Computed values

N vacancy near the interface of pseudomorphic Al0.5Ga0.5N on GaN(0001), interface 1: Ga-polar GaN(0001) against Al0.5Ga0.5N, site 4.2 Å into GaN with 4 Ga neighbours
functional: HISS
remark: one site in one model; shallow levels aren't counted
q(EF = E_VBM), GaN: 3 e
equilibrium charge state with EF at the conduction band edge of GaN: -1 e

an N vacancy near the interface of HfO2 on GaN(0001), 1.5 Å into the GaN from interface 1, the Ga face, (0001), of GaN against HfO2, at a site bonded to 4 Ga
functional: TASK
remark: one site in one model; shallow levels aren't counted; the defect moves or rebonds away from this site; includes a wider rearrangement of the stack
q(EF = E_VBM), GaN: 3 e
equilibrium charge state with EF at the conduction band edge of GaN: 1 e

Al vacancy near the interface of pseudomorphic Al0.25Ga0.75N on GaN(0001), 4.2 Å from interface 1 toward the Al0.25Ga0.75N interior, Ga-face ((0001)) GaN abutting Al0.25Ga0.75N, 4 N neighbour shell
functional: HISS
remark: one site in one model; shallow levels aren't counted; the defect moves or rebonds away from this site; a broken-symmetry spin state
q(EF = E_VBM), GaN: 4 e
equilibrium charge state with EF at the conduction band edge of GaN: -3 e

a Ga vacancy near the interface of Al2SiO5 on GaN(0001), 4.1 Å into the GaN from interface 2, the N face, (000-1), of GaN against Al2SiO5, at a site bonded to 4 N
functional: HSE06
remark: one site in one model; shallow levels aren't counted; a nearby site is lower; a lower state of another sort isn't counted; the defect moves or rebonds away from this site; includes a wider rearrangement of the stack
q(EF = E_VBM), GaN: 4 e
equilibrium charge state with EF at the conduction band edge of GaN: -3 e

S on N's site with added H near the interface of SiO2 on the polar faces of GaN, interface 1 (SiO2 on Ga-polar GaN(0001)), 3.9 Å into the GaN
functional: TASK
remark: one site in one model; shallow levels aren't counted
q(EF = E_VBM), GaN: 2 e
equilibrium charge state with EF at the conduction band edge of GaN: 0.00 e

a Ga dangling bond (backed by three N) with added H near the interface of Si3N4 on GaN(1-100), 0.6 Å into the GaN from interface 1
functional: HISS
remark: one site in one model; shallow levels aren't counted; a lower structure may be missing; the carrier is trapped on other atoms nearby
q(EF = E_VBM), GaN: 1 e
equilibrium charge state with EF at the conduction band edge of GaN: 0.00 e

C-on-Ga substitution close to the Al2O3/GaN(0001) heterointerface, interface 1 (Al2O3 on Ga-polar GaN(0001)), 3.3 Å into the GaN
functional: HISS
remark: one site in one model; shallow levels aren't counted; includes a wider rearrangement of the stack
q(EF = E_VBM), GaN: 4 e
equilibrium charge state with EF at the conduction band edge of GaN: -1 e